DFT results

formula	space group	system	theory	calculated direct gap E$_g$,dir [eV]
SrBiS$_2$Cl	C2/m	-	HSE06	2.797
Ba4Ta2O9	P63/m	-	HSE06	5.615
Sc$_6$TeO$_{12}$	R-3	-	SOGGA	3.491
Ag$_2$InBS$_4$	I-4	+1% biaxial strain in the (001) plane	GW (G0W0@HSE06)	2.660
RhAsTe	P2$_1$3	on the lattice of RhAsSe	HSE06	1.462
Ca$_5$B$_3$O$_9$F	Cm	-	DD-r2SCANH	8.059
MgAl$_2$O$_4$	Cmcm	-	HSE06	7.125
Rb$_2$SeBr$_4$	I4/mmm	+1% biaxial strain in the (110) plane	HSE06	2.970